First-principles data

Q: What does r2SCAN give for the (210) face of Au3Ga2Y (No. 62)?
A: The specific surface energy is 0.95 J m-2.

Q: What does r2SCAN give for the (101) face of BiCo5Y12 (No. 71)?
A: The specific surface energy is 1.17 J m-2.